First-principles data

| compound | symmetry | theory | remark | result |
|---|---|---|---|---|
| Al4 Hg1 S1 Sb4 | R3m, rhombohedral | LDA | doubtful: the gap is so narrow that the bands may be inverted | mh* (harmonic average over directions) 0.140 m_0 |
| Cd3 S1 Te3 Zn1 | Pmm2, orthorhombic | rSCAN | - | mh* (harmonic average over directions) 0.489 m_0 |
| Br1 H1 I1 Y1 | R3m, rhombohedral | rVV10 | - | mh* (harmonic average over directions) 0.967 m_0; G_VRH 16.82 GPa; modulus of elasticity (Hill average) 42.51 GPa; elastic constant C11 88.70 GPa; elastic constant C12 23.19 GPa |
| Al1 Na1 S4 Sn1 | I4̄, tetragonal | r²SCAN | doubtful | mh* (harmonic average over directions) 1.998 m_0 |
| Mg1 Mn3 Se1 Te3 | C2, monoclinic | PBEsol | doubtful | mh* (harmonic average over directions) 1.440 m_0 |
| Al3 In1 P2 Sb2 | Cmm2, orthorhombic | PBEsol | - | mh* (harmonic average over directions) 0.325 m_0; G_VRH 32.18 GPa; modulus of elasticity (Hill average) 82.57 GPa; Poisson's ratio (Hill) 0.283; calculated Vickers hardness (empirical relation) 4.859 GPa |
| Mg2 S1 Te2 Zn1 | Imm2, orthorhombic | MS2 | - | mh* (harmonic average over directions) 0.444 m_0 |
| Br7 Cl1 Sr4 | P4̄3m, cubic | r²SCAN | - | mh* (harmonic average over directions) 0.906 m_0; highest zone-center phonon frequency of the computed cell 147.0 cm^-1; excess enthalpy over a mechanical mixture of Fm3̄m SrCl₂ and Fm3̄m SrBr₂ 6.299 meV atom⁻¹ |